Calculated properties

Within HSE06 hybrid DFT, V substituting for W in RbInW2O8 (P-3m1) (1 in 6) is found to have a calculated largest gap near EF of 4.016 eV, a calculated gap between the highest occupied and lowest unoccupied levels of 1.519 eV, a net μ_spin per cell of 1 μ_B and a largest single-site spin moment (m_max) of 0.622 μ_B. Cu2LuO2ScSe2 (P4mm, no. 99) was studied in HSE06 hybrid DFT, where its calculated largest gap near EF equals 2.229 eV and its calculated gap between the highest occupied and lowest unoccupied levels equals 2.229 eV. A neutral V_O center in CaH2O2 (P-3m1, no. 164) (45-atom host supercell) was studied in DD-RSH-CAM, where its calculated largest gap near EF equals 7.782 eV and its calculated gap between the highest occupied and lowest unoccupied levels equals 7.782 eV. Within DFT (PBEsol), a Bi_Sb center (site 2 of 4) in Al4CdSSb4 (Cm, no. 8) (on 1 of 12 sublattice sites) is found to have a calculated largest gap near EF of 0.449 eV and a calculated gap between the highest occupied and lowest unoccupied levels of 0.449 eV. An Al_Cd center (site 2 of 3) in ordered Cd0.5Zn0.5Te (C2, no. 5) (on 1 of 9 sublattice sites) was studied in r2SCAN+rVV10, where its calculated largest gap near EF equals 1.381 eV and its calculated gap between the highest occupied and lowest unoccupied levels equals 0.000 eV. A neutral V_Cl center in cubic Cl3MgRb (40-atom host supercell) was studied in HSE06 hybrid DFT, where its calculated largest gap near EF equals 4.237 eV, its calculated gap between the highest occupied and lowest unoccupied levels equals 0.830 eV, its net μ_spin per cell equals 1 μ_B and its largest single-site spin moment (m_max) equals 0.063 μ_B. Within DFT-LDA, a neutral Al_As center (site 2 of 3) in Al6As5P (Cm, no. 8) (36-atom host supercell) (remark: doubtful) is found to have a calculated largest gap near EF of 0.466 eV. Within MVS, La substituting for Y in delafossite YCuO2 (R-3m) (1 in 7) is found to have a calculated largest gap near EF of 2.906 eV and a calculated gap between the highest occupied and lowest unoccupied levels of 2.906 eV. When undoped YCuO2 (phase not stated) is measured, the optical gap is 3.5 eV. Within TM, GeSc2Se4 (I41/amd, no. 141) is found to have a calculated largest gap near EF of 0.740 eV and a calculated gap between the highest occupied and lowest unoccupied levels of 0.740 eV. A Se_S center (next to 4 Cd) in ordered Cd0.5Zn0.5S (Pmm2, no. 25) (on 1 of 12 sublattice sites) was studied in r2SCAN+D4, where its calculated largest gap near EF equals 1.718 eV and its calculated gap between the highest occupied and lowest unoccupied levels equals 1.718 eV. Within PBE0, MgHgTe2 (C2/c) is found to have a calculated largest gap near EF of 2.837 eV and a calculated gap between the highest occupied and lowest unoccupied levels of 2.837 eV. Within HSE06 hybrid DFT, a Cl_S center (site 1 of 2) in Ag2CdS3SeSn (Cm, no. 8) (16.7% Cl doping) (remark: doubtful) is found to have a calculated largest gap near EF of 0.361 eV. Within rev-vdW-DF2, a P_As center in AsBr6Fr2Na (Fm-3m, no. 225) (on 1 of 4 sublattice sites) is found to have a calculated largest gap near EF of 2.212 eV and a calculated gap between the highest occupied and lowest unoccupied levels of 2.212 eV. Within DFT (PBEsol), Sr substituting for Ca in Ca2NI (P63/mmc) (1 in 16) is found to have a calculated largest gap near EF of 2.214 eV and a calculated gap between the highest occupied and lowest unoccupied levels of 2.214 eV. A neutral Se vacancy (next to 2 Ac, 3 Na and 1 Y) in Na2AcYSe4 (P2/m) (32-atom cell) was studied in HSE06 hybrid DFT, where its calculated largest gap near EF equals 1.993 eV, its calculated gap between the highest occupied and lowest unoccupied levels equals 0.563 eV, its net μ_spin per cell equals 0.000 μ_B and its largest single-site spin moment (m_max) equals 0.102 μ_B. ordered Y3Sc0.5Al0.5N4 (R-3m, no. 166) was studied in DD-RSH-CAM, where its calculated largest gap near EF equals 1.221 eV and its calculated gap between the highest occupied and lowest unoccupied levels equals 1.221 eV.